Computed values

[DD-PBE0 on HSE06 geometries] elemental silicon (Si), B–Fe complex (B_{Si}–Fe_{i}), charge +1, spin 2, about Cs symmetry, nucleus: Si with 4 Si at 2.36 to 2.40 Å and 1 Fe at 2.87 Å, 2.87 Å from the atom with the most spin, mean of 2 alike (remark: the isotropic part lacks core polarization): isotropic hyperfine constant a(²⁹Si) = -5.97 MHz, axial spin-dipolar term b of the ²⁹Si A-tensor (A∥ = a_iso + 2b) = -0.60 MHz